DFT results

With r2SCAN+rVV10, we obtain for Mg2Al2Po5 (space group P-3m1) (remark: without spin-orbit coupling) a calculated electronic band gap of 0.1 eV.

Calculations on Au2O(SeO3)2 (space group Pba2) with DD-r2SCANH with spin-orbit coupling yield a calculated electronic band gap of 3.5 eV.

With G0W0 with spin-orbit coupling, we obtain for SrAu2GeSe4 (space group I222) a calculated electronic band gap of 1.8 eV.

With HSE06, we obtain for Zn2GeTe4 (space group #121) a calculated electronic band gap of 1.1 eV.

Calculations on Ta2Ba4O9 (space group #165) with HSE06 yield a calculated electronic band gap of 5.2 eV.

With HSE06, we obtain for Li2TiO3 (space group C2/m) a calculated electronic band gap of 4.8 eV.

With DD-r2SCANH, we obtain for calcite-type aluminum orthoborate a calculated electronic band gap of 10.1 eV.

Calculations on GeSiTe3 (space group #148) with HSE06 yield a calculated electronic band gap of 2.3 eV.

Calculations on CoHfGe (space group #62) with r2SCAN yield a calculated electronic band gap of 0.0 eV.

With QSGW, we obtain for magnesium hafnate (space group #161) a calculated electronic band gap of 8.8 eV.

With DD-r2SCANH with spin-orbit coupling, we obtain for lanthanum zirconate (space group #12) a calculated electronic band gap of 6.8 eV.

With DD-r2SCANH with spin-orbit coupling, we obtain for elpasolite InKRb2F6 a calculated electronic band gap of 11.2 eV.

With DD-RSH-CAM with spin-orbit coupling, we obtain for InSe3 (space group P1) a calculated electronic band gap of 1.8 eV.

With HSE06, we obtain for ScMg2SbO6 (space group #146) a calculated electronic band gap of 5.7 eV.

With HSE06, we obtain for RhTb7Br12 (space group #148) (remark: 4f levels left out) a calculated electronic band gap of 0.8 eV.

With an optimally tuned hybrid with spin-orbit coupling, we obtain for MoLuO4 (space group #2) a calculated electronic band gap of 2.4 eV.

With HSE06, we obtain for AlBaBO4 (space group #146) a calculated electronic band gap of 6.0 eV.

Calculations on Tl5Dy4 (space group #193) with r2SCAN+rVV10 (remark: 4f levels left out) yield a calculated electronic band gap of 0.0 eV.

Calculations on hafnium carbodiimide (space group #60) with HSE06 yield a calculated electronic band gap of 3.8 eV.

Calculations on Ga4ZnSb4Te (space group #160) with r2SCAN+rVV10 yield a calculated electronic band gap of 0.6 eV.

With r2SCAN, we obtain for Mo4Ti (space group #87) a calculated electronic band gap of 0.0 eV.

Calculations on Nb2AcCsO7 (space group #123) with HSE06 yield a calculated electronic band gap of 3.2 eV.

Calculations on CdBaOS (space group #63) with HSE06 yield a calculated electronic band gap of 2.8 eV.

With PBEsol, we obtain for InPtLi2 (space group #216) a calculated electronic band gap of 0.0 eV.